When SrCu2Ga in R-3m is calculated with DFT (PBEsol), the enthalpy of formation is -0.25 eV atom⁻¹. When Cs3BeH5 in I4/mcm is calculated with r2SCAN+rVV10, the enthalpy of formation is -0.38 eV atom⁻¹. When SrCaHgSbAs in Cmc21, #36 is calculated with DFT (r2SCAN), the enthalpy of formation is -0.97 eV atom⁻¹. When La2NBr3 in Ibam, #72 is calculated with DFT (r2SCAN), the enthalpy of formation is -2.22 eV atom⁻¹. When wurtzite GaP in P63mc is calculated with DFT (r2SCAN), the enthalpy of formation is -0.52 eV atom⁻¹. As measured, GaP (zincblende, F-43m) has a formation enthalpy of -102.5 kJ/mol (300 K). When LiCa3SbO6 in R-3c, #167 is calculated with DFT (r2SCAN), the enthalpy of formation is -2.66 eV atom⁻¹. When ZrTi2Sb in P42/mmc, #131 is calculated with DFT (r2SCAN), the enthalpy of formation is -0.41 eV atom⁻¹. When α-As2Te3 in C2/m, #12 is calculated with r2SCAN+rVV10, the enthalpy of formation is -0.01 eV atom⁻¹. In experiments on it, the formation enthalpy is -37.656 kJ/mol (298.15 K). We ran DFT (r2SCAN) on Li4Ca3Si2N6 in C2/m and found that its enthalpy of formation is -1.16 eV atom⁻¹. We ran DFT (PBE) on NaGa2Ge2 in P-3m1 and found that its enthalpy of formation is -0.05 eV atom⁻¹. When Si8BAs in I-4 is calculated with DFT (r2SCAN), the enthalpy of formation is 0.00 eV atom⁻¹. When Pb3Te2I2 in C2/m is calculated with r2SCAN+rVV10, the enthalpy of formation is -0.57 eV atom⁻¹.